| Formula | Symmetry | Case | Functional | Remark | Result | experimental value |
|---|---|---|---|---|---|---|
| Al2ZrO5 | Cmcm | - | MACE-MPA-0 (machine-learned potential) | - | min. optical phonon freq. at Γ (imag. as negative) -66.07 cm⁻¹ | - |
| BaAuAlH6 | F-43m | - | PET-MAD-S 1.6 (machine-learned potential) | - | V/N 13 Å³/atom | - |
| Ni5FeCo4 | P4/mmm | - | SOGGA | - | V/N 11 Å³/atom | - |
| barium hexafluorostannate (BaSnF6) | Fm-3m | (111) in-plane biaxial strain of +0.8% | DFT-HSE06 | - | V/N 24 Å³/atom | - |
| ReAu3Cu | C2/c | -3% biaxial strain in the (100) plane, other dimensions held | DFT-PBEsol | - | D(E) averaged from about 0.2 eV below to about 0.2 eV above EF 0.927 states/eV per atom; largest local spin magnetic moment μ_spin 0.000 μB; mean biaxial stress (tension positive) -16.27 GPa | - |
| Mn2N | Pnnm | +1% biaxial strain in the (001) plane | DFT-r2SCAN | - | magnetic moment per atom 1.7 μ_B/atom | - |
| NbCr4Al3 | P4/mmm | - | DFT-r2SCAN | - | longitudinal wave velocity of the polycrystalline aggregate 6.891 km s⁻¹; shear sound speed (polycrystalline) 4.181 km s⁻¹; elastic Debye temperature θD 565.2 K | - |
| Ag6Si2O7 | P2/c | -1.5% uniaxial strain along [010] | DFT-r2SCAN | - | strong optical absorption onset E_onset at 10 μm⁻¹ 2.211 eV; optical reflectance for 589 nm light 19.00 %; refractive index at 589 nm 2.460; extinction coefficient k at 589 nm 0.420; refractive index at 193 nm 1.887; extinction coefficient k at 193 nm 0.920 | - |
| CdCu2O3 | Pmmn | - | MS0 | - | D(E) averaged from about 0.4 eV below to about 0.4 eV above EF 0.276 states/eV per atom | - |
| MgCd2Y3Au2Ag | Ama2 | - | DFT-r2SCAN | - | D(E) averaged from about 0.4 eV below to about 0.4 eV above EF 0.640 states/eV per atom; ΔE relative to the Amm2 ordered structure (67% unlike pairs) 3.133 meV per atom | - |
| InCuS2 | R-3m | - | DFT-HSE06 | - | computed direct band gap 2.386 eV | InCuS2 (chalcopyrite, I-42d): band gap 1.5 eV |
| NpFe2Si2 | I4/mmm | (001) in-plane biaxial strain of +3% | MACE-MPA-0 (machine-learned potential) | without LO-TO splitting | highest Γ-point phonon frequency 349 cm⁻¹ | - |